Computed values

1. ordered GaP0.8As0.2 in I-4m2: DFT-PBEsol formation energy per atom -0.38 eV per atom
2. Si5C4Ge in I-4m2: MS-B86bl formation energy per atom 0.01 eV per atom
3. WCrB2 in Amm2: DFT-PBEsol formation energy per atom -0.49 eV per atom
4. BaCoNiP2 in I-4m2: DFT (LDA) formation energy per atom -0.92 eV per atom
5. BaPtWO6 in P312: r2SCAN+rVV10 formation energy per atom -2.04 eV per atom
6. AlIn2B2As5 in Cm: DFT-r2SCAN formation energy per atom -0.12 eV per atom
7. HfZn3 in Pm-3m: DFT-r2SCAN formation energy per atom -0.21 eV per atom
8. La3Ti3Al2C2 in Fmmm: PET-MAD-S 1.6 (machine-learned potential) formation energy per atom -0.22 eV per atom
9. CsKPdI3Cl in Pm: DFT-PBEsol formation energy per atom -1.21 eV per atom
10. Zr2TiNi in P4/mmm: DFT-PBEsol formation energy per atom -0.19 eV per atom
11. Ba3Cu2O5 in Immm: r2SCAN+rVV10 formation energy per atom -2.08 eV per atom
12. AgCuHgSnTe4 in I-4: r2SCAN+rVV10+SOC formation energy per atom -0.16 eV per atom
13. Mg2Ga in P-62m: TM formation energy per atom -0.14 eV per atom; vs expt.: Mg2Ga (P-62c): formation enthalpy -27.2 kJ/mol (derived from measured fusion and liquid mixing enthalpies, fusion and mixing calorimetry)
14. CsNaOsO4 in I-4: DFT-HSE06 formation energy per atom -1.30 eV per atom
15. Nb3WSn2 in Amm2: optB86b-vdW (remark: doubtful: it includes the strain energy of another functional's geometry) formation energy per atom -0.04 eV per atom
16. K2MgSiTe4 in I-4: WC formation energy per atom -0.69 eV per atom